crystal	case	theory	remark	result
amorphous multicomponent oxide with In, Ga and Zn cations in a mole ratio of 4:1:1	O atom (neighbours Ga at 1.88 Å (which has 4 O), Ga at 1.96 Å (4 O), Zn at 2.15 Å (3 O), In at 2.16 Å (5 O); 2.33 Å from the defect) at an O vacancy (charge 0; the missing O was bonded to 2 In, 1 Ga and 1 Zn; nearest metals Zn at 1.7 Å, Ga at 2.0 Å, In at 2.4 Å, In at 2.6 Å and Ga at 3.2 Å), broadening = 1 eV, energy calibrated to expt. ZnO peak	r²SCAN with half a core hole	such values missed their lab check; a learned potential made the glass	leading-edge position of the O K-edge XAS at σ_abs = 0.25 Mb 532.20 eV; O K-edge absorption centroid position in the 528–548 eV window 538.90 eV; location of the 1st of 2 maxima in the O K-edge absorption cross-section 536.4 eV; O K-edge absorption peak energy (2nd of 2 peaks) 539.3 eV
low-density a-InGaZnO4 model with ρ = 4.75 g·cm⁻³	O atom (neighbours Ga at 1.82 Å (which has 4 O), Zn at 1.88 Å (3 O), In at 2.54 Å (4 O); 3.37 Å from the defect) at an O vacancy (charge 0; the missing O was bonded to 2 In and 1 Ga; nearest metals In at 1.5 Å, Ga at 1.9 Å, Zn at 3.0 Å, In at 3.1 Å and Ga at 3.4 Å), broadening = 1 eV, energy calibrated to expt. ZnO peak	LAK with a full core hole on r²SCAN geometries	such values missed their lab check; a learned potential made the glass; includes a lasting rearrangement of the glass	leading-edge position of the O K-edge XAS at σ_abs = 0.25 Mb 530.94 eV; O K-edge absorption centroid position in the 528–548 eV window 538.32 eV; location of the 1st of 3 maxima in the O K-edge absorption cross-section 533.7 eV; O K-edge absorption peak energy (2nd of 3 peaks) 541.8 eV; O K-edge XANES peak position (peak 3 of 3) 545.6 eV
amorphous Ga-Zn oxide (Ga:Zn = 1:1)	O atom (neighbours Ga at 1.87 Å (which has 4 O), Zn at 1.90 Å (3 O), Zn at 1.97 Å (4 O), Zn at 2.15 Å (4 O); 2.75 Å from the defect) at an O vacancy (charge +2; the missing O was bonded to 4 Zn; nearest metals Zn at 2.3 Å, Zn at 2.5 Å, Zn at 2.7 Å, Zn at 2.7 Å and Ga at 3.3 Å), 1 eV broadening, energy scale calibrated to ZnO's measured peak	r²SCAN with a full core hole	such values missed their lab check; a learned potential made the glass	leading-edge position of the O K-edge XAS at σ_abs = 0.25 Mb 532.46 eV; O K-edge absorption centroid position in the 528–548 eV window 538.86 eV; location of the 1st of 3 maxima in the O K-edge absorption cross-section 534.2 eV; O K-edge absorption peak energy (2nd of 3 peaks) 542.0 eV; O K-edge XANES peak position (peak 3 of 3) 544.2 eV
amorphous multicomponent oxide with In, Ga and Zn cations in a mole ratio of 3:1:2	O atom (neighbours Zn at 1.94 Å (which has 4 O), In at 2.16 Å (6 O), In at 2.33 Å (6 O), In at 2.34 Å (5 O)), sample 7, generated by quenching, no defect introduced, smeared by 1 eV, energy axis anchored to the peak position measured for ZnO	r²SCAN with a full core hole	such values missed their lab check; a learned potential made the glass	leading-edge position of the O K-edge XAS at σ_abs = 0.25 Mb 531.61 eV; O K-edge absorption centroid position in the 528–548 eV window 538.05 eV; location of the 1st of 2 maxima in the O K-edge absorption cross-section 533.3 eV; O K-edge absorption peak energy (2nd of 2 peaks) 536.9 eV